{"formula": "amorphous indium gallium oxide with an atomic In:Ga ratio of 1:5", "case": "Ga atom (bonded to 5 O; 2.58 Å from the defect) at interstitial H (charge -1; as a hydroxyl; nearest metals Ga at 2.6 Å, Ga at 2.6 Å, Ga at 2.7 Å, Ga at 2.8 Å and Ga at 3.0 Å)", "xc": "LAK on r²SCAN geometries", "remark": "such values missed their lab check; a learned potential made the glass; metals trap two of the electrons, and in HSE06 such forms are almost never as stable as charge +1; includes a lasting rearrangement of the glass", "NQCC C_Q for Ga-71 [MHz]": 16.3}
{"formula": "amorphous In-Ga-Zn oxide (In:Ga:Zn = 1:4:1)", "case": "Ga atom (bonded to 5 O; 3.01 Å from the defect) at an O vacancy holding two H (charge 0; as two H on metals; the missing O was bonded to 3 Ga and 1 Zn; nearest metals Ga at 1.7 Å, Ga at 2.0 Å, Ga at 2.4 Å, Zn at 2.7 Å and Ga at 3.5 Å)", "xc": "HSE06 on r²SCAN geometries", "remark": "such values missed their lab check; a learned potential made the glass", "NQCC C_Q for Ga-71 [MHz]": 12.7}
{"formula": "amorphous gallium zinc oxide with an atomic Ga:Zn ratio of 2:1", "case": "Ga atom (bonded to 4 O at 1.80 to 1.88 Å) (the higher in coupling of 2 such), defect-free, quenched sample 4", "xc": "r²SCAN with semicore states", "remark": "such values missed their lab check; a learned potential made the glass", "NQCC C_Q for Ga-71 [MHz]": 13.3}
{"formula": "amorphous phase of In-Ga-Zn-O with 1:3:6 cation stoichiometry", "case": "Ga atom (bonded to 4 O; 3.79 Å from the defect) at an O vacancy (charge +2; the missing O was bonded to 2 Ga and 1 Zn; nearest metals Ga at 1.8 Å, Zn at 1.9 Å, Ga at 2.7 Å, In at 3.1 Å and Zn at 3.1 Å)", "xc": "r²SCAN", "remark": "such values missed their lab check; a learned potential made the glass", "NQCC C_Q for Ga-71 [MHz]": -15.7, "electric field gradient asymmetry parameter": 0.79}
{"formula": "amorphous indium gallium oxide with an atomic In:Ga ratio of 1:2", "case": "Ga atom (bonded to 4 O at 1.80 to 1.90 Å) (the 5th highest in coupling of 5 such), defect-free, quenched sample 6", "xc": "LAK on r²SCAN geometries", "remark": "such values missed their lab check; a learned potential made the glass", "NQCC C_Q for Ga-71 [MHz]": -20.5}
{"formula": "amorphous phase of In-Ga-Zn-O with 1:2:1 cation stoichiometry", "case": "Ga atom (bonded to 4 O; 3.40 Å from the defect) at an O vacancy holding one H (charge -1; as H on metal; the missing O was bonded to 1 In, 1 Ga and 1 Zn; nearest metals Zn at 1.7 Å, Ga at 1.9 Å, In at 2.6 Å, Ga at 3.0 Å and Ga at 3.4 Å)", "xc": "HSE06 on r²SCAN geometries", "remark": "such values missed their lab check; a learned potential made the glass; it may ionize in a larger cell; metals trap two of the electrons, and in HSE06 such forms are almost never as stable as charge +1", "NQCC C_Q for Ga-71 [MHz]": 8.7}
{"formula": "InGaZnO4 quenched into the amorphous state at 3 K ps⁻¹", "case": "Ga atom (bonded to 4 O; 2.78 Å from the defect) at an O vacancy with one H 2.9 Å away (charge -1; as H on metal; the missing O was bonded to 3 In; the metals nearest to the vacant site are In at 1.9 Å, In at 1.9 Å, In at 2.0 Å, Zn at 2.9 Å and Ga at 3.5 Å)", "xc": "r²SCAN", "remark": "such values missed their lab check; a learned potential made the glass; metals trap two of the electrons, and in HSE06 such forms are almost never as stable as charge +1; includes a lasting rearrangement of the glass", "NQCC C_Q for Ga-71 [MHz]": 16.1, "electric field gradient asymmetry parameter": 0.55}
{"formula": "amorphous gallium zinc oxide with an atomic Ga:Zn ratio of 5:1", "case": "Ga atom (bonded to 4 O at 1.82 to 1.89 Å), defect-free, quenched sample 6", "xc": "LAK on r²SCAN geometries", "remark": "such values missed their lab check; a learned potential made the glass; the sign means little, as η is near 1", "NQCC C_Q for Ga-71 [MHz]": -14.1}
{"formula": "amorphous gallium zinc oxide with an atomic Ga:Zn ratio of 1:1", "case": "Ga atom (bonded to 4 O; 3.80 Å from the defect) at interstitial H (charge -1; as a hydroxyl; nearest metals Zn at 2.3 Å, Zn at 2.4 Å, Ga at 2.6 Å, Zn at 2.9 Å and Ga at 2.9 Å)", "xc": "LAK on r²SCAN geometries", "remark": "such values missed their lab check; a learned potential made the glass; metals trap two of the electrons; includes a lasting rearrangement of the glass", "NQCC C_Q for Ga-71 [MHz]": 16.2}
{"formula": "amorphous phase of In-Ga-Zn-O with 2:3:1 cation stoichiometry", "case": "Ga atom (neighbours O at 1.83, 1.90, 1.91 and 1.94 Å; H at 1.74 Å; nearest metal In at 3.08 Å; 1.74 Å from the defect) at an O vacancy holding one H (charge +1; as H on metal; the missing O was bonded to 2 In and 2 Ga; nearest metals In at 2.1 Å, Ga at 2.2 Å, Ga at 2.4 Å, In at 2.5 Å and Zn at 2.9 Å)", "xc": "HSE06 on r²SCAN geometries", "remark": "such values missed their lab check; a learned potential made the glass", "NQCC C_Q for Ga-71 [MHz]": 24.0, "electric field gradient asymmetry parameter": 0.22}
{"formula": "amorphous Ga2O3 (a-Ga2O3)", "case": "Ga atom (bonded to 4 O at 1.82 to 1.90 Å), defect-free, quenched sample 7", "xc": "r²SCAN with semicore states", "remark": "such values missed their lab check; a learned potential made the glass", "NQCC C_Q for Ga-71 [MHz]": 22.3}
{"formula": "amorphous phase of In-Ga-Zn-O with 3:2:1 cation stoichiometry", "case": "Ga atom (bonded to 5 O at 1.87 to 2.01 Å), defect-free, quenched sample 8", "xc": "LAK on r²SCAN geometries", "remark": "such values missed their lab check; a learned potential made the glass", "NQCC C_Q for Ga-71 [MHz]": -7.6}
{"formula": "amorphous indium gallium oxide with an atomic In:Ga ratio of 2:1", "case": "Ga atom (bonded to 4 O; 2.38 Å from the defect) at an O vacancy holding two H (charge +2; as one H on metal and a hydroxyl; the missing O was bonded to 4 In; nearest metals In at 2.1 Å, In at 2.2 Å, In at 2.5 Å, In at 2.6 Å and Ga at 3.6 Å)", "xc": "r²SCAN", "remark": "such values missed their lab check; a learned potential made the glass", "NQCC C_Q for Ga-71 [MHz]": 20.7, "electric field gradient asymmetry parameter": 0.72}